Formula  Space group  System  Method  Remark  Result
ZrO₂  C2/m  neutral zirconium-site vacancy (VZr) (site 1 of 2), 36-atom supercell  r2SCAN+D3(BJ)  -  net magnetic moment of the simulation cell (spin only) 4 μ_B; highest spin moment of any atom 0.846 μ_B
YAlCO  P6₃mc  neutral carbon-site vacancy (VC), 32-atom supercell  r2SCAN  doubtful  net magnetic moment of the simulation cell (spin only) 0.125 μ_B; highest spin moment of any atom 0.013 μ_B
Bi₂Se₂ClI  P3m1  tellurium at the iodine position (TeI), substitution level 1/4  PBEsol+D3(BJ)  doubtful: the moment doesn't fit the electron count, so bands are partly filled on this k-mesh  net magnetic moment of the simulation cell (spin only) 0.765 μ_B; highest spin moment of any atom 0.121 μ_B
antiferrodistortive SrTiO₃  -  lanthanum at the strontium position (LaSr), substitution level 1/8  HSE06  doubtful  net magnetic moment of the simulation cell (spin only) 0.500 μ_B; highest spin moment of any atom 0.053 μ_B
W₂V₂S₅Se₃  P3m1  phosphorus at the sulfur position (P(S)) (site 1 of 5), 20% P-doped  HSE06+D3(BJ)  -  net magnetic moment of the simulation cell (spin only) 1.057 μ_B; highest spin moment of any atom 1.119 μ_B
Cu₄In₃AlO₈  P-3m1  neutral indium-site vacancy (VIn) (site 2 of 2), 48-atom supercell  PBEsol  -  net magnetic moment of the simulation cell (spin only) 3 μ_B; highest spin moment of any atom 0.220 μ_B
RbSc5Te8  C2/m  neutral Te vacancy (site 2 of 4), 28-atom cell  rVV10  doubtful: the moment doesn't fit the electron count, so bands are partly filled on this k-mesh  net magnetic moment of the simulation cell (spin only) 1.201 μ_B; highest spin moment of any atom 0.126 μ_B
V₂IrCoSi₂  Pm  neutral vanadium-site vacancy (v(V)) (site 4 of 8), 48-atom supercell  PBEsol  -  net magnetic moment of the simulation cell (spin only) 0.925 μ_B; highest spin moment of any atom 0.328 μ_B
Mg2ScBiO6  R3  Sn substituting for Bi, 1 in 4  r2SCAN+D3(BJ)  -  net magnetic moment of the simulation cell (spin only) 1 μ_B; highest spin moment of any atom 0.150 μ_B
Ag₂CdSiSSe₃  Cm  antimony at the cadmium position (SbCd), substitution level 1/4  LDA  doubtful  net magnetic moment of the simulation cell (spin only) 0.216 μ_B; highest spin moment of any atom 0.132 μ_B
PtS₂  -  iron at the platinum position (FePt) in a sheet, 25% Fe-doped  LDA (VWN)+U  -  net magnetic moment of the simulation cell (spin only) 2 μ_B; highest spin moment of any atom 2.530 μ_B
Rb₂LaNb₂O₇Cl  P4/mmm  nitrogen at the oxygen position (NO) (6-fold site), 7.14% N-doped  AM05  -  net magnetic moment of the simulation cell (spin only) 1 μ_B